When the (110) surface of spinel MnCr2S4 [Fd-3m] is calculated with r²SCAN, the γ<sub>surf</sub> is 1.0 J m⁻².

We ran r2SCAN+U on IrVO<sub>4</sub> [I4<sub>1</sub>md, tetragonal] and found that its mass per unit volume is 8.27 g/cm3, its E<sub>hull</sub> (compound itself excluded from the hull) is 18 meV per atom and its D(E<sub>F</sub>) is 0.21 per eV per atom.

When PtSbAs [Pca2<sub>1</sub>, orthorhombic] (temperature: 300) is calculated with HSE06, the four-phonon scattering fraction for heat-carrying phonons at 300 K (BTE, HSE06) is 2.5 % and the phonon mean free path at 50% cumulative lattice thermal conductivity at 300 K (BTE, HSE06) is 180.1 nm.

When Cs8O [I4/m] is calculated with r²SCAN, the mass per unit volume is 1.95 g/cm3, the E<sub>hull</sub> (compound itself excluded from the hull) is 87 meV per atom, the cohesive energy (E<sub>coh</sub>) is 1.24 eV per atom and the D(E<sub>F</sub>) is 0.79 per eV per atom.

We ran derived from displacements and Berry phases for the dielectric response (r2SCAN+U) on CaCoTi<sub>2</sub>O<sub>6</sub> [R3, rhombohedral] and found that its mean polar phonon frequency is 248 cm^-1.

We ran r2SCAN, for the best-conducting or the mean polarisation on tetragonal diplatinum silicide (remark: above a zero of ε1 at 3.58 eV that is too damped to count) and found that its lowest plasmon energy for the electric field along the most conductive direction or averaged over directions is 22.34 eV.

When CaSn3S4 [R-3m] is calculated with r2SCAN, of the electrons alone, at long wavelengths, the birefringence δ is 0.398 and the real part of the refractive index is 3.608.

When ZnBe<sub>2</sub>Te<sub>3</sub> [P6<sub>3</sub>mc, hexagonal] is calculated with r²SCAN, the incompressibility is 55 GPa.

We ran full matrix elements in PBEsol, on HSE06's bands on 1T-platinum(IV) sulfide and found that its hole mobility calculated with full matrix elements is 280 cm² V⁻¹ s⁻¹.

When Mg<sub>3</sub>Ti<sub>2</sub>AlB<sub>12</sub> [P6mm, hexagonal] (spin-orbit: if heavy) is calculated with anisotropic Eliashberg theory in r2SCAN, the r2SCAN superconducting critical temperature from the anisotropic Eliashberg equations with any spin–orbit coupling (SOC) correction applied is 41.2 K.

We ran r²SCAN on the (110) surface of zinc silicate phase II and found that its ionization potential is 7.9 eV.

When ordered NiSb<sub>0.5</sub>As<sub>0.5</sub> [Pmmn, orthorhombic] (pair: As Sb) is calculated with PET-OMATPES scaled to r2SCAN, in a cluster expansion on structures that the potential relaxed and DFT didn't, the disordering temperature T<sub>dis</sub> (DFT-scaled MLIP-CE) is 410 K, the onset temperature of the fully disordered phase (DFT-scaled ML-potential cluster expansion) is 420 K, the degree of antisite disorder at T = 1000 K from an ML-potential cluster expansion rescaled to DFT is 50 % and the DFT-scaled ordering energy (ML potential cluster expansion) is 14 meV per atom.

We ran Boltzmann equation in PET-MAD, on a structure that the potential relaxed and DFT didn't on NaBaGeNbO<sub>6</sub> [F-43m, cubic] (temperature: 300) and found that its average κ<sub>L</sub> at 300 K (MLIP, BTE) is 9.12 W m⁻¹ K⁻¹, its MLIP-BTE lattice thermal conductivity κ<sub>L</sub> in the best-conducting direction at 300 K is 9.12 W m⁻¹ K⁻¹, its smallest eigenvalue of κ<sub>lat</sub> (ML potential, phonon BTE, T = 300 K) is 9.12 W m⁻¹ K⁻¹, its anisotropy factor κ<sub>lat</sub>(max)/κ<sub>lat</sub>(min) at T = 300 K from the BTE with MLIP force constants is 1.00, its direction-averaged LTC in the isotopically pure limit at 300 K (MLP-based phonon BTE) is 9.17 W m⁻¹ K⁻¹ and its average phonon linewidth-to-frequency ratio at 300 K from the Boltzmann transport equation with a machine-learned interatomic potential is 2.10 %.

We ran PBEsol on Sc<sub>8</sub>N<sub>7</sub> [Fm-3m, cubic] and found that its phonon-limited resistivity along the most conductive direction at 300 K is 19.66 μΩ-cm, its maximum-to-minimum directional resistivity ratio is 1.00, its phonon-limited electrical resistivity at 77 K from the Ziman formula is 0.54 μΩ-cm, its phonon-limited temperature coefficient of resistivity α (300 K) is 0.525 % per K, its Drude relaxation time at 300 K is 28.7 fs and its plasma frequency (PBEsol) is 2.94 eV.

We ran r2SCAN+rVV10 on Lu<sub>2</sub>ZnS<sub>4</sub> [Fd-3m, cubic] and found that its incompressibility is 79 GPa.

We ran r2SCAN+U on FePt<sub>12</sub>O<sub>16</sub> [Fm-3, cubic] (remark: the magnetic order is undecided) and found that its magnetization M is 0.2 μB/atom.

We ran r²SCAN on zinc aluminum telluride [I-42m, tetragonal] (gap: G0W0, wavelength: 193, thickness: 500) and found that its theoretical Kane energy at the minimum direct band gap is 2.61 eV.

We ran r2SCAN+U on PtHfTiO6 [P312] (temperature: 300) and found that its largest eigenvalue of κ<sub>lat</sub> (r2SCAN+U, phonon BTE, T = 300 K) is 11.88 W m⁻¹ K⁻¹, its average lattice thermal conductivity of the isotopically pure crystal at 300 K (BTE, r2SCAN+U) is 11.60 W m⁻¹ K⁻¹, its r2SCAN+U BTE 4ph share of heat-carrying phonon scattering at T = 300 K is 5.0 %, its mean free path at which the normalized cumulative κ<sub>ph</sub> reaches 0.5 at 300 K in r²SCAN+U BTE calculations is 70.4 nm, its a-axis lattice thermal conductivity κ<sub>lat</sub> at 300 K (r2SCAN+U, phonon BTE) is 11.37 W m⁻¹ K⁻¹ and its lattice thermal conductivity along the b axis at 300 K (BTE, r2SCAN+U) is 11.37 W m⁻¹ K⁻¹.

When chalcopyrite BeCN2 [I-42d] is calculated with TASK, the theoretical energy difference ΔE<sub>g</sub> between the smallest direct and fundamental band gaps in TASK is 0.00 eV.

We ran r²SCAN on MgAl<sub>2</sub>SiAs<sub>4</sub> [Pmn2<sub>1</sub>, orthorhombic] and found that its theoretical smallest valence-to-conduction band separation at the same k-point is 2.06 eV and its theoretical E<sub>gap</sub> with SO coupling is 1.72 eV.

When ScHf<sub>2</sub>ZrC<sub>3</sub>N [R3m, rhombohedral] is calculated with r²SCAN, the theoretical electronic band gap is 0.0 eV.

When Ti<sub>3</sub>Fe<sub>2</sub>Ru [P-3m1, trigonal] is calculated with r²SCAN, the magnetization M is 0.0 μB/atom.

We ran Boltzmann equation in PET-MAD, on a structure that the potential relaxed and DFT didn't on BeGe3O7 [Cmcm] (temperature: 300) and found that its average κ<sub>L</sub> at 300 K (MLIP, BTE) is 26.92 W m⁻¹ K⁻¹, its MLIP-BTE lattice thermal conductivity κ<sub>L</sub> in the best-conducting direction at 300 K is 42.26 W m⁻¹ K⁻¹, its smallest eigenvalue of κ<sub>lat</sub> (ML potential, phonon BTE, T = 300 K) is 14.88 W m⁻¹ K⁻¹, its anisotropy factor κ<sub>lat</sub>(max)/κ<sub>lat</sub>(min) at T = 300 K from the BTE with MLIP force constants is 2.84, its direction-averaged LTC in the isotopically pure limit at 300 K (MLP-based phonon BTE) is 28.20 W m⁻¹ K⁻¹ and its average phonon linewidth-to-frequency ratio at 300 K from the Boltzmann transport equation with a machine-learned interatomic potential is 1.03 %.

When TlLaSe<sub>2</sub> [R-3m, rhombohedral] is calculated with r²SCAN, the mass per unit volume is 6.43 g/cm3, the E<sub>hull</sub> (compound itself excluded from the hull) is -30 meV per atom and the cohesive energy (E<sub>coh</sub>) is 4.44 eV per atom.

We ran r²SCAN on Tl6WO12 [R-3] and found that its theoretical electronic band gap is 0.6 eV.

When Na<sub>2</sub>PbNiO<sub>4</sub> [P2/m, monoclinic] (temperature: 300) is calculated with r2SCAN+U (remark: without scattering by spins), the largest eigenvalue of κ<sub>lat</sub> (r2SCAN+U, phonon BTE, T = 300 K) is 7.42 W m⁻¹ K⁻¹, the average lattice thermal conductivity of the isotopically pure crystal at 300 K (BTE, r2SCAN+U) is 5.71 W m⁻¹ K⁻¹, the a-axis lattice thermal conductivity κ<sub>lat</sub> at 300 K (r2SCAN+U, phonon BTE) is 6.10 W m⁻¹ K⁻¹, the lattice thermal conductivity along the b axis at 300 K (BTE, r2SCAN+U) is 7.42 W m⁻¹ K⁻¹ and the κ<sub>L</sub> along c at 300 K (r2SCAN+U, phonon BTE) is 3.93 W m⁻¹ K⁻¹.

We ran r2SCAN+rVV10 on the (001) surface of ScAsTe<sub>3</sub> [Pnma, orthorhombic] and found that its ionization potential is 5.2 eV.

We ran r²SCAN on Ta<sub>4</sub>C<sub>3</sub>SCl [P3m1, trigonal] and found that its formation energy from the elements is -0.9 eV per atom.

We ran r2SCAN+rVV10 on Sn<sub>5</sub>PoTe<sub>4</sub> [I4mm, tetragonal] and found that its magnetization M is 0.0 μB/atom.

We ran r²SCAN on La<sub>2</sub>SnO<sub>5</sub> [Pnma, orthorhombic] (temperature: 300) and found that its lattice contribution to the c-axis thermal conductivity at 300 K from Boltzmann transport theory at the r2SCAN level is 3.21 W m⁻¹ K⁻¹.

As measured, BN (P63/mmc) has a band gap of 6.0 eV (hexagonal (α-BN), approximate). When hexagonal boron nitride is calculated with DD-r2SCANH, the theoretical electronic band gap is 6.7 eV.

We ran r²SCAN on lithium triniobate [P2<sub>1</sub>/c, monoclinic] and found that its electron density-of-states effective mass is 5.96 mₑ, its m*<sub>DOS</sub>,h is 5.57 mₑ, its closest approach in energy of the next band to the lowest conduction band in the vicinity of the CBM is 0.00 eV, its effective electron mass m<sub>n</sub>* in the direction of lowest mass is 2.62 mₑ, its maximum directional electron effective mass is 14.58 mₑ and its magnitude of the exchange splitting of the conduction band edge is 0.00 eV.